DFT-r2SCAN gives CaGa2O4 (P21/c) a hole mass 23° off [101] of 19 m₀ and an effective hole mass parallel to b of 40 m₀.
DFT-r2SCAN predicts that BrCaO2 (No. 12) has a m*h,∥c of 0.79 m₀ and an effective hole mass parallel to b of 37 m₀.
r2SCAN+rVV10 predicts that C10H14BrN3O2 (No. 9) has a hole effective mass at 4 degrees from the crystallographic a direction of 1.6 m₀ and a hole effective mass at 4° from the normal to the ab plane of 22 m₀.
r2SCAN+rVV10 gives AsKS3 (No. 4) a hole mass 25° off [101] of 0.95 m₀, an effective hole mass parallel to b of 1.5 m₀ and a hole mass 4° off [10−1] of 4.8 m₀.
DFT-r2SCAN gives lithium orthogermanate (No. 63) a m*h,∥c of 1.6 m₀, a mh* (∥ a) of 7.1 m₀ and an effective hole mass parallel to b of 8.1 m₀.
r2SCAN+U gives GeMnO6Rh (No. 102) a basal-plane hole effective mass of 2.5 m₀ and a m*h,∥c of 7.0 m₀.
DFT-r2SCAN predicts that BaCdF7Ga (No. 15) has a hole effective mass at 3° from the normal to the bc plane of 21 m₀ and an effective hole mass parallel to b of 43 m₀.
r2SCAN+rVV10 gives C16H14FeN6S4 (No. 2) a mh* (∥ a) of 2.8 m₀.
r2SCAN+rVV10 gives Rb2SbTl (No. 11) a hole effective mass at 19 degrees from the crystallographic a direction of 0.61 m₀, an effective hole mass parallel to b of 1.5 m₀ and a hole effective mass at 19° from the normal to the ab plane of 6.7 m₀.
r2SCAN+U+rVV10 predicts that Cl6KNiRu (No. 149) has a basal-plane hole effective mass of 9.1 m₀ and a m*h,∥c of 26 m₀.
DFT-r2SCAN gives BiCo2GaS6 (No. 11) a hole effective mass perpendicular to the bc plane of 0.61 m₀, an effective hole mass parallel to b of 0.69 m₀ and a m*h,∥c of 1.4 m₀.
DFT-r2SCAN predicts that strontium cyanate (No. 161) has a m*h,∥c of 1.5 m₀.